First-principles data

formula & symmetry & functional & average imaginary part of the interband relative permittivity (800–2500 nm) \\
\hline
Sn$_{2}$Au$_{5}$Ag$_{5}$ & No. 12 & r²SCAN & 51 \\
Mg2PtAu4 & I4/mmm & r²SCAN & 46 \\
Pt$_{5}$Ba$_{2}$Si & No. 107 & r²SCAN & 16 \\
W$_{5}$Ta$_{3}$ & No. 123 & r²SCAN & 32 \\
AgPt$_{2}$Y & No. 139 & r²SCAN & 16 \\
MoB & No. 141 & r²SCAN & 54 \\
ScHf4Ti & C2 & r²SCAN & 37 \\
IrMg$_{2}$BaGe & No. 123 & r²SCAN & 9.0 \\